[r²SCAN] LaPt4Ga in No. 65: C44 = 23.1 GPa, C55 = 96.4 GPa, C66 = 39.5 GPa